formula & symmetry & system & method & remark & result \\
\hline
GaAl7As4Sb4 & Cm & Cd_Al center (site 3 of 7), 14.3% Cd doping & PBE & - & computed HOMO-LUMO energy gap ΔEHL 0.000 eV \\
WMoS2Se2 & P3m1 & neutral V_Mo center, 24-atom supercell & HSE03 & - & computed HOMO-LUMO energy gap ΔEHL 0.027 eV; total spin magnetic moment of the cell 0.000 μ_B; maximum atom-resolved spin moment 0.314 μ_B \\
Na3As-type Rb3Sb & - & Sn_Sb center, 1 out of 6 & AM05 & doubtful: the moment doesn't fit the electron count, so bands are partly filled on this k-mesh & computed HOMO-LUMO energy gap ΔEHL 0.000 eV \\
cinnabar (HgS) & - & Sb_S center, 1 out of 12 & HSE06 & - & computed HOMO-LUMO energy gap ΔEHL 0.854 eV; total spin magnetic moment of the cell 1 μ_B; maximum atom-resolved spin moment 0.324 μ_B \\
SnSi3Ge4 & P-43m & neutral V_Ge center, 32-atom supercell & optB88-vdW & - & computed HOMO-LUMO energy gap ΔEHL 0.000 eV \\
GaSb & P3m1 & - & PBEsol+D3 & - & computed HOMO-LUMO energy gap ΔEHL 0.070 eV \\
Al3As2Sb & I-4m2 & neutral V_As center, 30-atom supercell & PBEsol & doubtful: the moment doesn't fit the electron count, so bands are partly filled on this k-mesh & computed HOMO-LUMO energy gap ΔEHL 0.000 eV \\
InGa3SeS3 & P3m1 & P_Se center, 1 out of 4 & LDA & - & computed HOMO-LUMO energy gap ΔEHL 0.000 eV \\
marcasite-type RuP2 & - & neutral V_Ru center, 24-atom supercell & HSE06 & - & computed HOMO-LUMO energy gap ΔEHL 0.048 eV \\
MgZnO2 & R-3m & neutral F_i center, 28-atom supercell & AM05 & - & computed HOMO-LUMO energy gap ΔEHL 0.974 eV \\
Sc3AlN4 & C2/m & - & PBEsol & - & computed HOMO-LUMO energy gap ΔEHL 0.179 eV \\
In2GaN3 & C2/m & neutral V_In center, biaxial ε∥ = +2.25% in (10-10) ({211} in cubic indices), 24 atoms/cell & PBE & - & computed HOMO-LUMO energy gap ΔEHL 0.000 eV \\
PbSn4Se5 & I4/mmm & - & PBEsol & - & computed HOMO-LUMO energy gap ΔEHL 0.054 eV \\
Ge2Y2Te5 & P-3m1 & neutral Te vacancy (next to 3 Y), 36-atom cell & LDA & - & computed HOMO-LUMO energy gap ΔEHL 0.025 eV \\
GeSiC2 & P3m1 & neutral C vacancy (next to 4 Ge), 32-atom cell & PBE+D3(BJ) & - & computed HOMO-LUMO energy gap ΔEHL 0.000 eV \\
In3GaSe2S2 & P3m1 & neutral V_In center (site 2 of 3), +1.5% biaxial strain in the (0001) plane, 32-atom supercell & PBE+D3 & - & computed HOMO-LUMO energy gap ΔEHL 0.000 eV \\
GeSb4Te4 & P-3m1 & neutral Sb_Ge center, 36-atom supercell & PBE & - & computed HOMO-LUMO energy gap ΔEHL 0.000 eV \\
Sn2SSe3 & Pm & neutral Sn_S center, 24-atom supercell & PBE+D3 & - & computed HOMO-LUMO energy gap ΔEHL 0.000 eV \\
Cd7S5Se2 & R3m & neutral Cd interstitial, 42-atom cell & LDA & - & computed HOMO-LUMO energy gap ΔEHL 0.000 eV \\
GaAlAsSb & Pmm2 & Fe_Ga center, 25% Fe doping & HSE06 & - & computed HOMO-LUMO energy gap ΔEHL 0.000 eV; maximum atom-resolved spin moment 3.301 μ_B \\
Bi5SbSe3Te3 & P3m1 & - & TPSS & - & computed HOMO-LUMO energy gap ΔEHL 0.000 eV \\
GeSi13 & R3m & Sb_Si center (site 7 of 13), 7.69% Sb doping & TPSS & - & computed HOMO-LUMO energy gap ΔEHL 0.000 eV \\
InCu7O4 & C2/m & neutral In-on-Cu antisite (site 3 of 4), 24-atom cell & PBE & - & computed HOMO-LUMO energy gap ΔEHL 0.190 eV \\
NbP & I41md & neutral H interstitial, 36-atom cell & PBEsol & - & computed HOMO-LUMO energy gap ΔEHL 0.000 eV \\
Al4P3As & R3m & S_P center (site 2 of 3), 1 out of 12 & PBE & - & computed HOMO-LUMO energy gap ΔEHL 0.000 eV \\
Li6Hf2O7 & C2/c & V substituting for Hf, 1 in 4 & HSE06 & - & computed HOMO-LUMO energy gap ΔEHL 3.036 eV; total spin magnetic moment of the cell 1 μ_B; maximum atom-resolved spin moment 0.975 μ_B \\
HfZrSnSe6 & P3m1 & Sb substituting for Se (site 1 of 6), 1 in 24 & optB86b-vdW & - & computed HOMO-LUMO energy gap ΔEHL 0.000 eV \\
Ga3AlAs4 & Cm & Pb_Ga center (site 1 of 3), 1 out of 12 & revPBE & - & computed HOMO-LUMO energy gap ΔEHL 0.000 eV \\
epsilon-In2S3 & - & - & LDA & doubtful: the k-points may have missed a band edge, or a crossing of bands & computed HOMO-LUMO energy gap ΔEHL 0.091 eV \\
Pb3SnS4 & P4/mmm & neutral S-on-Sn antisite, 32-atom cell & PBE & doubtful: the moment doesn't fit the electron count, so bands are partly filled on this k-mesh & computed HOMO-LUMO energy gap ΔEHL 0.000 eV \\
InGa5PAs5 & P3m1 & Si_As center (site 4 of 5), 1 out of 15 & PBE+D3(BJ) & - & computed HOMO-LUMO energy gap ΔEHL 0.000 eV \\
SiGe & R3m & neutral Si_i center, biaxial ε∥ = +0.5% in (0001) ({111} in cubic indices), 32 atoms/cell & PBEsol & - & computed HOMO-LUMO energy gap ΔEHL 0.000 eV \\